First-principles data

amorphous Al2O3 with 7.2 OH per nm², reaction O-H* + MoCp2H2 → O-MoH2(C5H5)* + CpH (MoCp2H2 = bis(cyclopentadienyl)dihydridomolybdenum) at a full inhibitor layer of (dimethylamino)trimethylsilane (bound by SiMe3(NMe2) + H* → SiC3H9* + C2H7N; 2.7 per nm²), less one molecule per cell,, 1.11 nm² cell, gas at 10 Pa | transition-state theory on r²SCAN+rVV10 (remark: not checked against measurements; one patch of a glass that a learned potential made; the slab has a lower form; with estimated vibrations) | common logarithm of the net per-site reaction rate in s⁻¹ at 150 °C, competition from other reactions ignored -17.0 | common logarithm of the net per-site reaction rate in s⁻¹ at 250 °C, competition from other reactions ignored -13.9 | common logarithm of the net per-site reaction rate in s⁻¹ at 350 °C, competition from other reactions ignored -11.8
hydroxyl-covered monoclinic HfO₂(1̄11) with OH densities of 2.3 nm⁻² (terminal) and 2.3 nm⁻² (bridging), C atom (in C11H13Hf; bonded to H, 2 C and Hf; one of 10 alike) of the adsorbed product of the step O-H* + HfCp2Me2 → O-Hf(C5H5)2Me* + CH4, coverage 0.76 × 10¹⁴ cm⁻² | r²SCAN ΔSCF on r²SCAN+rVV10 geometries (remark: its lab check passed, but had no case like this; the product may have lower forms) | C 1s XPS binding energy referred to the vacuum level of the surface before adsorption and calibrated to a single measured peak 289.64 eV
the gas-phase reaction SiCl(CH3)3 + Si(NH2)3 → Si(CH3)3 + SiCl(NH2)3, second reactant: a molecular model of a K centre, which is a threefold Si with an unpaired electron; surface modeled: silicon nitride | r²SCAN-D4//ωB97X-D3(BJ) (remark: not checked against measurements) | ΔHr(T = 298 K) -4.7 kJ mol⁻¹
a-InGaZnO₄, Zn atom (bonded to 5 O and 1 H; to 6 O without the defect; 2.02 Å from the defect) at an O vacancy holding one H (charge -1; as H on metal; the missing O was bonded to 1 In, 2 Ga and 1 Zn; nearest metals Ga at 2.0 Å, Zn at 2.0 Å, Ga at 2.2 Å, In at 2.4 Å and Zn at 3.3 Å) | DFT-r2SCAN (remark: not checked against measurements; a learned potential made the glass; it may ionize in a larger cell; metals trap two of the electrons, and in HSE06 such forms are almost never as stable as charge +1; without the cell's charged background, about 0.2 eV higher per unit of positive charge; with the core hole its sign may differ) | Zn 1s binding energy shift without final-state effects, relative to the Zn average in the defect-free film -0.20 eV | initial-state chemical shift of the Zn 1s XPS binding energy from the same atom's defect-free value 0.36 eV
amorphous WO₃, OH coverage 4.1 nm⁻² (native WOx model), reaction [C4H12NSi]H* + MoCl5 → [C4H12NSi]MoCl4* + HCl at a full inhibitor layer of bis(dimethylamino)dimethylsilane (bound by SiMe2(NMe2)2 + 2 H* → SiC4H13N* + C2H7N; 2.0 per nm²), surface cell area 1.46 nm², p = 10 Pa | transition-state theory on optB88-vdW//r²SCAN+rVV10 (remark: not checked against measurements; one patch of a glass that a learned potential made; other bonds change too; the reference layer relaxed to a lower form; with estimated vibrations) | Arrhenius activation energy at 400 °C, relative to the adsorbed state 0.29 eV | common logarithm of the forward reaction rate coefficient (per second, from the adsorbed state) at 400 °C 10.5 | log10 of the reaction probability at 400 °C -0.9
α-TeO₂, P at the O position | DFT-r2SCAN (remark: this charge state isn't settled) | net atomic charge of P from Bader analysis, defect charge state +5 3.06 e | net atomic charge of P from Bader analysis, defect charge state +4 3.01 e | net atomic charge of P from Bader analysis, defect charge state +2 1.98 e | net atomic charge of P from Bader analysis, defect charge state -1 -0.58 e
dissociative attachment of a free electron to MoCl₂(OH) (gas phase, products MoCl(OH)⁻ and Cl) | ωB97M-V//ωB97X-D3(BJ) (remark: not checked against measurements) | thermodynamic threshold (T = 0 K) 2.72 eV
an extra Mg atom in amorphous W2N, relaxed from the largest voids, mean over sites | DFT-r2SCAN (remark: a learned potential made the glass) | atoms-in-molecules (AIM) charge on Mg in its relaxed site 1.68 e | volume enclosed by the zero-flux surfaces around Mg at its equilibrium site 4.9 Å3 | magnetic moment of Mg at its equilibrium site 0.0 Bohr magnetons | nearest-neighbor distance of Mg in the relaxed structure 2.07 Å
a-InZnO (In:Zn = 1:1), O atom (neighbours In at 2.12 Å (which has 6 O), In at 2.13 Å (6 O), In at 2.15 Å (6 O), In at 2.57 Å (5 O)), quenched, defect-free, sample ID 2, 1 eV broadening applied, energy calibrant: measured ZnO peak | r²SCAN with half a core hole (remark: such values missed their lab check; a learned potential made the glass) | O K-edge absorption onset at a cross section of 0.25 Mb 531.19 eV | center of gravity of the O K-edge absorption from 528 to 548 eV 538.30 eV | E_peak (O K-edge XAS, peak 1 of 2) 533.4 eV | E_peak (O K-edge XAS, 2nd of 2 peaks) 539.0 eV
atomic H adsorbed on Cu(100), with half a layer of Cl in fourfold hollows (c(2×2)), coverage 0.99 per nm² | r²SCAN+rVV10 (remark: not checked against measurements) | binding energy to the surface (negative if bound) -2.33 eV | adsorption energy per half H₂ molecule consumed, free H₂ as reference 0.00 eV
the gas-phase ion-pair formation e⁻ + nBuNH2 → CH3CH2CH2CHNH2⁺ + H⁻ + e⁻, parent molecule: butylamine | CCSD(T)//ωB97X-D3(BJ) (remark: not checked against measurements) | thermodynamic threshold (T = 0 K) 8.68 eV
anatase TiO2 with 2 W for Ti and 1 Ti vacancy in 8 formula units, lowest arrangement found, stress-free, space group P2, the ideal anatase cell's axes a ≤ b, single domain at 0 K and fixed strain | r²SCAN+rVV10 with PBEsol's Born charges and ε∞ (remark: this method missed its lab check; the cell is polar, so this may be a frozen ferroelectric's response) | average static dielectric constant 40.3 | εs along a 50.4 | static relative permittivity along the b axis 50.4 | static dielectric tensor component εcc 20.0